Calculated properties

According to r2SCAN+rVV10, the reaction GaCH3(g) → GaCH3* (adsorption of a growth species) on 2×2 adatom structure of clean Si(111) (surface cell area 1.54 nm²) (remark: not checked against measurements; includes a rearrangement of the surface) has a reaction energy for adsorption (negative if exothermic) of -2.38 eV.
At the LAK ΔSCF on r2SCAN geometries level, an O atom (neighbours Ga at 1.77 Å (which has 4 O), Ga at 1.83 Å (4 O), Ga at 2.19 Å (6 O); 3.29 Å from the defect) at an O vacancy holding one H (charge +1; as H on metal; the missing O was bonded to 3 Ga; nearest metals Ga at 1.7 Å, Ga at 1.9 Å, Ga at 2.8 Å, Ga at 2.9 Å and Ga at 3.2 Å) in amorphous-phase Ga2O3 (remark: not checked against measurements; a learned potential made the glass; without the cell's charged background, about 0.2 eV higher per unit of positive charge) shows an O 1s XPS binding energy shift vs. the mean over O atoms in the defect-free film of 0.20 eV.
At the ωB97M-V/SMD//B3LYP-D4 level, the first saddle point on the reaction path for In–O bond rupture by HCl in water-solvated In(OH)2(H2O)-OIn(OH)2(H2O) (cluster model for In2O3) (3 further explicit waters, etchant at 1 mol/L, its parts already together, a path on which the metal first binds the new group; at this point: In-Cl forms) shows a Wiberg index of the scissile In–O bond to the leaving group of 0.33 and a Wiberg bond index (WBI) for the incipient In–Cl bond of 0.25.
According to DD-PBE0 on HSE06 geometries, Al on Si's site next to S on O's site in α-quartz SiO2 (P3221) (charge +2, spin 1/2, about C1 symmetry, nucleus: Al with 4 O at 1.66 to 1.92 Å and 1 Si at 2.62 Å, part of the defect, 3.57 Å from the atom with the most spin) (remark: the isotropic part lacks core polarization) has an isotropic component of the aluminum-27 hyperfine interaction of -1.23 MHz and an axial part b of the aluminum-27 hyperfine interaction (A∥ = A_iso + 2b) of 0.50 MHz.
At the HSE level, a Si atom (bonded to 2 N at 1.74 to 1.76 Å and 2 Si at 2.29 to 2.43 Å; 1.0 Å from the defect's centre; 2.6 Å into the amorphous Si2N2O from the interface) at an N vacancy (charge -1; 3.2 Å into the amorphous Si2N2O from the interface) in a stack of Si2N2O/Si(001) (remark: one small model of the interface) shows a q_Si (IAO, ground state) of 0.74 e.
At the CCSD(T)//ωB97X-D3(BJ) level, the gas-phase dissociative electron attachment e⁻ + AsCl2(NHtBu) → AsCl2 + NHtBu⁻ (remark: not checked against measurements) shows a 0 K thermochemical limit for the reaction of 2.07 eV.
According to HISS, Cl on O's site in amorphous In-Zn oxide (In:Zn = 1:1) (remark: a learned potential made the glass; not checked against measurements; the sites that gave a value needn't be typical; some of the neutral vacancies are shallow in r2SCAN, and may ionise in a larger cell) has a standard deviation over sites of the Fermi level, counted upwards from the conduction band minimum, at which the ion takes two electrons and parts into a neutral O vacancy and a distant ion (charge +1) of 0.27 eV.
According to HISS, an Al vacancy near the interface of Al0.5Ga0.5N strained in-plane to the GaN(0001) lattice (Ga-polar (0001) GaN/Al0.5Ga0.5N interface 1, 4.1 Å into the Al0.5Ga0.5N, site with 4 N bonds) (remark: one site in one model; a metastable level in HSE06; a broken-symmetry spin state; the same calculation in HSE06 missed its lab check) has a (+1/0) charge transition level above the VBM of GaN of 1.45 eV.
According to rev-vdW-DF2, the elementary step CNH* → CN* + H* on the Si-precovered (15.3 per nm²) Si-terminated IrSi(011) surface, axes b < a < c (1.57 nm² surface supercell) (remark: the barrier may be far too high, as the path may not begin at the reactant's lowest pose; the layer is metastable) has a stretched N-H bond length in the TS geometry (bond breaking) of 1.21 Å, a transition-state imaginary-mode wavenumber with immobile slab atoms, sign dropped of 659 cm⁻¹, a q_Bader(ads) at the TS of -0.60 e and a ΔE_ZPE‡ for the forward reaction of -0.22 eV.
At the BEEF-vdW on rescaled rev-vdW-DF2 geometries level, outward O migration at the mixed Si/Ti termination of C54-TiSi2(131) (axes a < b < c, the most weakly bound atom of an adsorbed layer of 5.4 O atoms/nm² (4 per cell), with the others left on the surface, from its most stable site 2.15 to 4.3 Å deep to that up to 2.15 Å deep) (remark: not checked against measurements) shows an overall energy barrier without zero-point correction of 0.05 eV.
According to TASK on r2SCAN geometries, cubic SrTiO3 (Pm-3m) with a 3.7% Y fraction on the Sr sublattice (6.2×10²⁰ cm⁻³) (periodically doped with neutral impurities, r2SCAN cell parameters from before doping, excluding SOC) (remark: not checked against measurements; forms that distort the whole host were lower) has an energy shift of the top of the valence band on doping, with the cores of the host atoms lined up of -0.026 eV, a retained spectral weight at the valence band maximum (VBM) of 99 %, a projection of the VBM state onto Y of 0.1 %, an EC(doped) − EC(undoped) with the host cores aligned of 0.045 eV, a conduction-band-edge spectral weight after doping of 100 % and an Y contribution to the conduction band minimum of 0.2 %.
According to RPBE ΔSCF on r2SCAN+rVV10 geometries, a surface Ni atom (bonded to 9 Ni, and to N of the adsorbate; 0.1 Å above the adsorbate-free surface's top heavy atom; one of 4 alike) beside the adsorbed product of the step N2H4 → NH2* + NH2* (N2H4 dissociates at its N-N bond) on clean Ni(111) (coverage = 1.20/nm2) (remark: its calibration, in a metal, may not carry over; the product may have lower forms; about the mean of a spin-split line) has a Ni 2p3/2 binding energy (referenced to the Fermi level, calibrated to one measured line) of 852.17 eV.
According to r²SCAN, an O atom (bonded to 3 In and 1 Ga; 2.94 Å from the defect) at interstitial H (charge -1; as a hydroxyl; nearest metals Ga at 2.5 Å, Zn at 2.7 Å, In at 2.7 Å, Ga at 3.0 Å and In at 3.0 Å) in amorphous In-Ga-Zn-O (In:Ga:Zn = 1:4:1) (remark: such values missed their lab check; a learned potential made the glass; it may ionize in a larger cell; metals trap two of the electrons, and in HSE06 such forms are almost never as stable as charge +1; includes a lasting rearrangement of the glass) has a ¹⁷O NMR quadrupolar coupling parameter C_Q of -2.37 MHz and a ηQ of 0.72.
At the r²SCAN level, an extra Br atom in amorphous TaN (in one cell, at the highest saddle of the easiest endless path, with nearby atoms Ta 2.48, N 2.55, Ta 2.56, Ta 2.68, Ta 2.77, Ta 2.79, Ta 2.79, Ta 3.07 Å away) (remark: a learned potential made the glass; no mode is imaginary here, as the unstable one also moves the host) shows a vibrational frequency ν_min of Br (lowest of 3 modes, fixed host) of 120 cm⁻¹, a Br vibrational frequency (host atoms fixed, middle of three modes) of 188 cm⁻¹ and a wavenumber of the highest of three localised bromine modes in a rigid host of 272 cm⁻¹.
At the r2SCAN+rVV10 level, the reaction SiH3* → SiH2* + H* (further dissociation; following SiH4 → SiH3* + H*; the grafted Si is bonded to three Ta of the surface) on clean Ta(110) (surface cell area 1.23 nm²) shows a TS bond length of the Si–H bond that is cleaved of 1.69 Å and a lower bound on the imaginary vibrational wavenumber of the transition state of 358 cm⁻¹.
At the HSE06 on r2SCAN+rVV10 geometries level, (Be, Si) co-doped layered hexagonal AlN with 8.33% Be and 8.33% Si on the cation sites, layers held flat (zero stress, one Al40Be4Si4N48 special quasirandom structure (SQS)) (remark: this method missed its lab check) shows a calculated bandgap energy (counting any defect levels) of 4.46 eV.